Simulation summary

α-BeO, point defect B_{Be}, net charge +1 e by r²SCAN → distance between B and its 3 nearest O neighbours 1.51 Å, k_stretch(B–O) for the 3 nearest O atoms 7.4 eV/Å², d(B–O) for the 4th nearest O atom 1.51 Å, k_stretch(B–O) for the 4th nearest O 7.0 eV/Å²
gaseous SiH3(iPr-amd)⁺, doublet, rearranged, cation of: (N,N'-diisopropylacetamidinato)silane by ωB97X-D3(BJ) → Si-H distance (min.) 1.477 Å, Si-N distance (min.) 1.795 Å
amorphous In-Ga-Zn oxide (In:Ga:Zn = 1:2:1), Zn atom (bonded to 4 O at 1.97 to 2.04 Å), defect-free, quenched sample 2 by r²SCAN (remark: such values missed their lab check; a learned potential made the glass) → ⁶⁷Zn quadrupolar coupling constant C_Q 19.5 MHz, asymmetry parameter η of the electric field gradient tensor 0.50
MgF2(110), reaction Mg* + 2 F* + 2 Hhfac(g) → Mg vacancy + Mg(hfac)2(g) + 2 HF(g) at a top Mg atom (originally bonded to 5 F), 1.58 nm² cell by ωB97M-V//r²SCAN+rVV10 (remark: r2SCAN+rVV10 missed its lab check on which materials etch) → overall reaction energy, normalized per atom removed 4.08 eV
[WO2Cl2(OH)2]²⁻ dissolved in water, singlet octahedral complex by B3LYP-D4/C-PCM with 12 explicit outer waters → average W–Cl bond length 2.772 Å, average W–O distance to the oxo ligands 1.751 Å, mean tungsten–oxygen distance for coordinated OH⁻ 1.919 Å, number of hydrogen bonds donated to outer-sphere water molecules 2, count of accepted hydrogen bonds from outer-sphere water 9
Al3Zr4 (space group #191), Zr_Al-V_Al pair by RPBE (remark: the same calculation in r2SCAN missed its lab check on diffusion in compounds) → basal-plane migration energy 1.88 eV, activation energy for diffusion in the basal plane (formation + migration), stoichiometric crystal at 300 °C 4.43 eV, in-plane (basal) migration barrier E_m (reference: lowest metastable intermediate on the path) 1.16 eV
polar orthorhombic (Pca21) ZrO2 with Si on 6.25% of the cation sites, ε_biax = -2%, (111) film, one Zr30Si2O64 SQS, monodomain, axes: 1 long, 3 along P (P = 0 in fluorite) by r²SCAN (remark: not checked against measurements; the polar phase is strongly distorted) → effective piezoelectric coefficient d33,f of a clamped film along the film normal -14.07 pm/V
amorphous In-Ga-Zn oxide (In:Ga:Zn = 2:1:1), O atom (bonded to 3 In and 1 Ga; to 2 In and 1 Ga without the defect; 2.68 Å from the defect) at interstitial H (charge -1; as H on metal; nearest metals In at 1.8 Å, Ga at 2.4 Å, In at 2.6 Å, In at 3.2 Å and Zn at 3.4 Å) by r²SCAN (remark: not checked against measurements; a learned potential made the glass; usually not the lowest form at this charge; includes a lasting rearrangement of the glass; without the cell's charged background, about 0.2 eV higher per unit of positive charge; with the core hole its sign may differ) → O 1s binding energy shift without final-state effects, relative to the O average in the defect-free film -0.02 eV, initial-state O 1s core-level binding energy shift relative to the same atom in the defect-free structure 0.23 eV